Computed values

Fe incorporated on the Si sublattice in beta-Si3N4 (space group #176) (isotropic average, defect density 1e20 cm-3, -1 charge state, 5 unpaired spins, electron-phonon scattering not included) was studied in PBEsol (partly with r²SCAN force constants) + T-matrix and Boltzmann transport (remark: the same calculation in r2SCAN missed its lab check on dopants that give free carriers; the defect's scattering is probably a little low; leaves out scattering by the defect's spin or reorientation; this method makes the pure crystal's conductivity far too high), where its lattice thermal conductivity κ_L at room temperature including only the force-constant perturbation of the defect equals 99.7 W/(m K).
Within PBEsol (partly with r²SCAN force constants) + T-matrix and Boltzmann transport, Ru incorporated on the In sublattice in indium phosphide (InP) (defects of charge +1, ignoring scattering from mobile carriers) (remark: the same calculation in r2SCAN missed its lab check on dopants that give free carriers; the defect's scattering is probably a little low; from a small supercell, whose images affect the defect strongly) is found to have a lattice heat conductivity for 1 × 10¹⁷ defects per cubic centimetre at room temperature of 51.0 W/(m K), a phonon thermal conductivity at room temperature and a defect density of 1 × 10¹⁸ cm⁻³ of 50.3 W/(m K), a phonon thermal conductivity at room temperature and a defect density of 1 × 10¹⁹ cm⁻³ of 44.7 W/(m K), a κ_ph (T = 300 K, N_def = 1 × 10²⁰ cm⁻³) of 27.6 W/(m K) and a phonon thermal conductivity at room temperature and a defect density of 1 × 10²¹ cm⁻³ of 13.6 W/(m K).
Within PBEsol (partly with r²SCAN force constants) + T-matrix and Boltzmann transport, Pb on a lattice site in Ge (charge q = 0, n_def = 1×10²⁰ cm⁻³) (remark: the same calculation in r2SCAN missed its lab check; the host's gap nearly or wholly closes in this functional) is found to have a κ_lat at room temperature with the defects modeled as pure mass disorder of 33.0 W/(m K) and a lattice thermal conductivity κ_L at room temperature including only the force-constant perturbation of the defect of 42.5 W/(m K).
Within PBEsol (partly with r²SCAN force constants) + T-matrix and Boltzmann transport, Pt incorporated on the Al sublattice in alpha-Al2O3 (space group #167) (q = +1, defect density 1×10²⁰ cm⁻³, without phonon-carrier scattering, orientational average) (remark: the same calculation in r2SCAN missed its lab check on dopants that give free carriers; the defect's scattering is probably a little low) is found to have a lattice thermal conductivity κ_L at room temperature including only the force-constant perturbation of the defect of 33.7 W/(m K).
Within HSE06 (partly with r²SCAN force constants) + T-matrix and Boltzmann transport, an interstitial Fe atom in magnesium oxide (MgO) (defect charge +1, spin moment 3 μ_B, phonon-electron scattering not included) (remark: the same calculation in r2SCAN missed its lab check on dopants that give free carriers; the defect's scattering is probably a little low; leaves out scattering by the defect's spin or reorientation; rough, as an atom is too loosely held to be harmonic) is found to have a lattice heat conductivity for 1 × 10¹⁷ defects per cubic centimetre at room temperature of 54.8 W/(m K), a phonon thermal conductivity at room temperature and a defect density of 1 × 10¹⁸ cm⁻³ of 54.4 W/(m K), a phonon thermal conductivity at room temperature and a defect density of 1 × 10¹⁹ cm⁻³ of 50.4 W/(m K), a κ_ph (T = 300 K, N_def = 1 × 10²⁰ cm⁻³) of 31.7 W/(m K) and a phonon thermal conductivity at room temperature and a defect density of 1 × 10²¹ cm⁻³ of 9.80 W/(m K).
F incorporated on the Sb sublattice in gallium antimonide (GaSb) (charge state 0, off-center F resembling a vacancy-interstitial pair, defect density 1e20 cm⁻³) was studied in HSE06 (partly with r²SCAN force constants) + T-matrix and Boltzmann transport (remark: the same calculation in r2SCAN missed its lab check; from a small supercell, whose images affect the defect strongly), where its κ_lat at room temperature with the defects modeled as pure mass disorder equals 30.2 W/(m K) and its lattice thermal conductivity κ_L at room temperature including only the force-constant perturbation of the defect equals 12.2 W/(m K).
Within HSE06 (partly with r²SCAN force constants) + T-matrix and Boltzmann transport, Ag on a lattice site in Si (defects of charge +1, ignoring scattering from mobile carriers) (remark: the same calculation in r2SCAN missed its lab check on dopants that give free carriers; may not be converged in the phonon mesh; rough, as its electronic state depends on the k-points; rough, as an atom is too loosely held to be harmonic; the force constants are rough) is found to have a lattice heat conductivity for 1 × 10¹⁷ defects per cubic centimetre at room temperature of 170 W/(m K), a phonon thermal conductivity at room temperature and a defect density of 1 × 10¹⁸ cm⁻³ of 151 W/(m K), a phonon thermal conductivity at room temperature and a defect density of 1 × 10¹⁹ cm⁻³ of 98.4 W/(m K) and a κ_ph (T = 300 K, N_def = 1 × 10²⁰ cm⁻³) of 36.9 W/(m K).
Within r²SCAN + T-matrix and Boltzmann transport, Ti on Al's site in zinc-blende AlAs (space group F-43m) (charge +1, no free-carrier scattering, 1e20 defects/cm³) (remark: this method missed its lab check on dopants that give free carriers) is found to have a κ_lat at room temperature with the defects modeled as pure mass disorder of 84.3 W/(m K).
Within r²SCAN + T-matrix and Boltzmann transport, an interstitial Fe atom in 4H-SiC (space group #186) (4H polytype, neutral charge state, 2 unpaired electrons, defect concentration 1 × 10²⁰ cm⁻³, directionally averaged) (remark: this method missed its lab check; leaves out scattering by the defect's spin or reorientation; rough, as an atom is too loosely held to be harmonic) is found to have a κ_lat at room temperature with boundary scattering (L = 20 nm) of 22.0 W/(m K), a κ_lat at room temperature with boundary scattering (L = 100 nm) of 41.2 W/(m K) and a κ_lat at room temperature with boundary scattering (L = 1000 nm) of 66.8 W/(m K).
Cr incorporated on the Ga sublattice in rhombohedral zinc indium gallium oxide (ZnInGaO4) (space group #160) (ordered structure, charge state +1, 2 unpaired electrons, phonon-carrier scattering neglected, defect concentration 1×10²⁰ cm⁻³, directionally averaged) was studied in HSE06 (partly with r²SCAN force constants) + T-matrix and Boltzmann transport (remark: the same calculation in r2SCAN missed its lab check on dopants that give free carriers; the defect's scattering is probably a little low; leaves out scattering by the defect's spin or reorientation; the real, disordered material conducts heat much less well), where its lattice thermal conductivity κ_L at room temperature including only the force-constant perturbation of the defect equals 24.3 W/(m K).
Within PBEsol (partly with r²SCAN force constants) + T-matrix and Boltzmann transport, the antimony monovacancy (V_Sb) in aluminum antimonide (AlSb) (charge state +3, free-carrier scattering neglected, defect concentration 1 × 10²⁰ cm⁻³) (remark: the same calculation in r2SCAN missed its lab check on dopants that give free carriers; the defect's scattering is probably a little low; a lower structure may have been missed; this charge state may not be the stable one) is found to have a κ_lat at room temperature with boundary scattering (L = 20 nm) of 2.67 W/(m K), a κ_lat at room temperature with boundary scattering (L = 100 nm) of 4.27 W/(m K) and a κ_lat at room temperature with boundary scattering (L = 1000 nm) of 6.49 W/(m K).
Within HSE06 (partly with r²SCAN force constants) + T-matrix and Boltzmann transport, In incorporated on the B sublattice in c-BP (charge-neutral) (remark: the same calculation in r2SCAN missed its lab check; from a small supercell, whose images affect the defect strongly) is found to have a lattice heat conductivity for 1 × 10¹⁷ defects per cubic centimetre at room temperature of 528 W/(m K), a phonon thermal conductivity at room temperature and a defect density of 1 × 10¹⁸ cm⁻³ of 491 W/(m K), a phonon thermal conductivity at room temperature and a defect density of 1 × 10¹⁹ cm⁻³ of 357 W/(m K) and a κ_ph (T = 300 K, N_def = 1 × 10²⁰ cm⁻³) of 146 W/(m K).